First-principles data

| Crystal | Space group | Case | Method | Remark | Result |
|---|---|---|---|---|---|
| methylated amorphous SiO₂ as a model for SiOCH, with 2.8 Si–CH₃ nm⁻² and 1.4 OH nm⁻² | - | (diisopropylamino)silane adsorbed, surface cell area 1.45 nm² | transition-state theory on rev-vdW-DF2//r2SCAN+rVV10 | not checked against measurements; one patch of a glass that a learned potential made; the slab may have a lower form | decadic logarithm of the molecular desorption rate constant in s⁻¹ at 150 °C 11.7 |
| gas-phase reaction SnMe2(NH2)2 → SnMe(NH2)2 + Me | - | - | PBE0-D3(BJ) | - | d(Sn-C) to the leaving ligand in the reactant 2.132 Å; Wiberg-Mayer bond order to the leaving group (total) 0.88; relaxed bond stiffness (inverse compliance) of the bond being cleaved 224 N/m; net charge on the dissociating ligand in the undissociated reactant from Bader analysis -0.37 e; electronic dissociation energy to frozen fragments 340 kJ mol⁻¹ |
| gaseous Zr(SH)4⁺ | - | doublet, cation of: tetrakis(sulfanyl)zirconium | ωB97X-D3(BJ) | - | ZPE 0.978 eV |
| In-Ga-Zn oxide (amorphous, 10:1:1 metal atomic ratio) | - | O atom (bonded to 4 In at 2.10 to 2.32 Å), no defects, quench #2 | DFT-r2SCAN | such values missed their lab check; a learned potential made the glass | NQCC C_Q for ¹⁷O -1.02 MHz; ηQ 0.87 |
| 3C-SiC | F-43m | O on C's site next to a vacancy of Si, 3C polytype, charge 0, spin 1, about C3v symmetry, nucleus: Si with 4 C at 1.83 to 1.91 Å, 1.83 Å from the atom with the most spin, mean of 3 alike | DD-PBE0 on HSE06 geometries | the isotropic part lacks core polarization | isotropic hyperfine interaction with the ²⁹Si nucleus 11.6 MHz; anisotropic ²⁹Si hyperfine constant b (A∥ = a + 2b) 0.09 MHz |
| regular O atom near the a-Al₂O₃/a-InGaZn₄O₇ interface | - | 1.4 Å into the amorphous InGaZn4O7 from interface 2, total charge +1, reaction: O-H → H on another O, sought towards the channel's middle | HSE06 + transition-state theory with a kT/h prefactor | one path at one site in one model; not checked against measurements | log10 of the backward rate constant in s⁻¹, including ZPE correction, at 125 °C 6.0; log10 of the backward rate constant in s⁻¹, including ZPE correction, at 400 °C 9.0 |
| amorphous In-Ga mixed oxide with a molar In-to-Ga ratio of 1:5 | - | Ga atom (bonded to 4 O; 3.94 Å from the defect) at interstitial H (charge -1; as H on metal; nearest metals Ga at 1.6 Å, In at 2.5 Å, Ga at 3.0 Å, Ga at 3.2 Å and Ga at 3.5 Å) | DFT-r2SCAN | such values missed their lab check; a learned potential made the glass; usually not the lowest form at this charge; the sign means little, as η is near 1 | ⁷¹Ga C_Q 14.6 MHz; ηQ 0.93 |
| clean a-HfO₂ | - | ligand transfer O* + NbF5 → O-NbF4* + F*, which hands F to a top Hf atom (originally bonded to 5 O), 1.19 nm² supercell | ωB97M-V//r2SCAN+rVV10 | not checked against measurements; a higher saddle may lie on the way; one patch of a glass that a learned potential made | relative energy of the transition state, with the separated reactants as zero -3.45 eV; reverse barrier 0.12 eV |
| Ga1 In1 O4 Zn1 | P2/m, No. 10 | Li on the Zn site paired with Li on the Zn site, cation-ordered structure, lowest-energy configuration for each charge state | DD-r2SCAN | the supercell may bias an open shell's anisotropy; not checked against measurements | lowest principal elastic dipole moment at charge -1 and EF = Ev (positive sign: defect expands the lattice) -6.2 eV; middle eigenvalue of the elastic dipole tensor, charge state -1, EF at the valence band maximum (positive for lattice expansion) -3.2 eV; maximum eigenvalue of the elastic dipole tensor Pij for q = -1 and EF = E_VBM (positive = expansive) -2.7 eV |
| Al3 N4 Y1 | Cm, No. 8 | Fe on the Y site, atomically ordered alloy, each species in equilibrium with its pure elemental phase | rev-vdW-DF2 with HSE06 band edges | not checked against measurements | defect formation energy with EF halfway between the VBM and CBM 2.23 eV; most stable charge state with the Fermi level at midgap 0.00 e |
| polar orthorhombic (Pca21) ZrO2 with Ba on 6.25% of the cation sites and compensating vacancies on 3.12% of the O sites | - | (111) film at +2% biaxial strain, one quasi-random Zr30Ba2O62 cell, single domain, axis 1 the long one and 3 along the polarization as counted from fluorite | DFT-PBEsol | not checked against measurements; the polar phase is strongly distorted | elastic constant C44 66 GPa; elastic constant C55 43 GPa; elastic constant C66 40 GPa |
| neutral I atom interacting with a neutral Hf atom in vacuum | - | spin treatment: unrestricted, state: lowest found | scalar-relativistic PBE0 | unlike r2SCAN's | twice the total spin projection (2S_z) at 0.4 Å 3; twice the total spin projection (2S_z) at 1.6 Å 1 |
| Pca2_1 Hf₀.₅Zr₀.₅O₂ (100) slab in vacuum (6 cation layers) | - | polar axis along c, alternating Hf/Zr layers, 2 extra O per 26 Å² on each face, bound as peroxide | r2SCAN+rVV10 | the same calculation in HSE06 missed its lab check; the k-mesh can miss a band edge | depth of the bulk valence band maximum below the vacuum level of the positive polar face 8.97 eV; depth of the bulk valence band maximum below the vacuum level of the negative polar face 9.12 eV |
| BN | P63mc | slip by 1/3[-1-123] on (11-22), between atomic planes 0.82 Å apart | PBEsol on r2SCAN geometries | not checked against measurements | unstable stacking fault energy γ_usf with relaxation only normal to the slip plane 7082 mJ/m² |
| N in place of one Ir atom 2.2 Å below the Ir(111) surface | - | N relaxes off the site | rev-vdW-DF2 | - | signed vertical distance of N above the clean slab's top atoms -1.03 Å; Δr(N) relative to the lattice site 1.15 Å; distance between N and the closest Ir atom 1.96 Å; Bader charge on N -0.66 e; Δr_max (host atoms) 0.08 Å |
| F on O's site in amorphous Ga-Zn oxide (Ga:Zn = 1:1) | - | at an O site originally bonded to Ga at 1.83 Å, Zn at 1.97 Å, Zn at 2.07 Å, Zn at 2.31 Å | DFT-HSE06 | a learned potential made the glass; not checked against measurements; one site in one model | (-/+) defect level below the bottom of the conduction band -0.34 eV |